{"formula": "SiHCl2 adsorbed on the Si-terminated Mo3Si(110) surface pre-covered by 8.9 Cl nm⁻²", "case": "lateral cell area: 1.35 nm²", "xc": "rev-vdW-DF2", "remark": "the layer rearranges into a higher form than its reference, and a lower one may exist", "shortest bond from adsorbate Si to surface Si [Å]": 2.29, "nearest-neighbour Si_ads–Mo_surf distance [Å]": 2.86, "nearest-neighbour H_ads–Mo_surf distance [Å]": 1.98, "nearest-neighbour Cl_ads–Mo_surf distance [Å]": 2.53, "r_max(Cl–Si), adsorbate-internal bonds [Å]": 2.13, "intra-adsorbate Si–H bond length [Å]": 1.57}
{"formula": "SiH2Cl adsorbed on the mixed nickel/silicon-terminated (111) face of NiSi already covered with 6.9 chlorine atoms per square nanometer", "case": "lateral cell area: 1.16 nm²", "xc": "rev-vdW-DF2", "shortest bond from adsorbate Si to surface Si [Å]": 2.33, "nearest-neighbour Si_ads–Ni_surf distance [Å]": 2.39, "nearest-neighbour H_ads–Ni_surf distance [Å]": 1.61, "r_max(Si–H), adsorbate-internal bonds [Å]": 1.61, "intra-adsorbate Si–Cl bond length [Å]": 2.06}
{"formula": "cyclo[C(CH3)(SiH)CHCHCHCH] adsorbate on Si-terminated ZrSi2(021), Miller indices for c < a < b", "xc": "rev-vdW-DF2", "shortest bond from adsorbate Si to surface Si [Å]": 2.42, "nearest-neighbour Si_ads–Zr_surf distance [Å]": 2.78, "nearest-neighbour C_ads–Si_surf distance [Å]": 1.97, "length of the longest C-C bond within the adsorbed species [Å]": 1.57, "intra-adsorbate C–Si bond length [Å]": 1.95, "intra-adsorbate Si–H bond length [Å]": 1.50}
{"formula": "SiH2CH3 adsorbed on Co/Si-terminated CoSi(100) precovered with 3.4 CH2CHCH2 per nm²", "case": "1.17 nm² cell", "xc": "rev-vdW-DF2", "remark": "the layer rearranges into a higher form than its reference, and a lower one may exist", "shortest bond from adsorbate Si to surface Si [Å]": 2.31, "nearest-neighbour Si_ads–Co_surf distance [Å]": 2.37, "nearest-neighbour H_ads–Co_surf distance [Å]": 1.60, "intra-adsorbate C–H bond length [Å]": 1.10, "intra-adsorbate C–Si bond length [Å]": 1.88, "r_max(Si–H), adsorbate-internal bonds [Å]": 1.66}
{"formula": "SiCl on Si-precovered (15.6 nm⁻²), Si-terminated NiSi2(111)", "case": "lateral cell area: 1.15 nm²", "xc": "rev-vdW-DF2", "remark": "the surface itself rearranges", "shortest bond from adsorbate Si to surface Si [Å]": 2.40, "intra-adsorbate Si–Cl bond length [Å]": 2.08}
{"formula": "SiH3 on the Si-terminated CoSi2(111) surface bearing 3.4 acetylacetonate ligands per nm²", "case": "1.49 nm² cell, acac: acetylacetonate", "xc": "rev-vdW-DF2", "remark": "the surface itself rearranges; the layer rearranges into a higher form than its reference, and a lower one may exist; the layer has a lower arrangement that the search missed", "shortest bond from adsorbate Si to surface Si [Å]": 2.28, "nearest-neighbour Si_ads–Co_surf distance [Å]": 2.35, "nearest-neighbour H_ads–Co_surf distance [Å]": 1.57, "r_max(Si–H), adsorbate-internal bonds [Å]": 1.74}
{"formula": "SiHCl2 on Si-terminated tetragonal WSi2(112) in the presence of preadsorbed oxygen (14.5 × 10¹⁴ atoms/cm²)", "case": "lateral cell area: 1.24 nm²", "xc": "rev-vdW-DF2", "remark": "the surface itself rearranges; the layer rearranges into a higher form than its reference, and a lower one may exist; an adsorbed state may be short-lived; the layer has a lower arrangement that the search missed; may include a further rebuilding of the surface", "shortest bond from adsorbate Si to surface Si [Å]": 2.43, "nearest-neighbour Cl_ads–Si_surf distance [Å]": 2.51, "r_max(Cl–Si), adsorbate-internal bonds [Å]": 2.20, "intra-adsorbate Si–H bond length [Å]": 1.49}